{"formula": "Pnma NdGaO3(001) on Pnma LaGaO3(100)", "xc": "r2SCAN+rVV10", "work of separation [J/m²]": 3.25, "shortest distance across [Å]": 1.96, "interface dipole [eV]": 0.179}
{"formula": "NbV₂W₇", "sg": "P2/m, monoclinic", "case": "(110)-oriented surface", "xc": "DFT (r2SCAN)", "surface energy [J/m2]": 3.70}
{"formula": "InGaTeO₆", "sg": "P321, trigonal", "xc": "r2SCAN+rVV10", "density [g/cm³]": 6.69, "energy above competing phases [meV/atom]": -1, "cohesive energy [eV/atom]": 4.51}
{"formula": "NaCl(100) (Fm3̄m) on top of Ca₄P₂O(001) (I4/mmm)", "xc": "r2SCAN+rVV10", "work of separation [J/m²]": 0.381, "shortest distance across [Å]": 2.83, "interface dipole [eV]": -0.422}